Computed values

(100)-oriented Y3RuGe2 surface (Pnma, #62)
functional: r²SCAN
surface energy γ: 1.2 J/m^2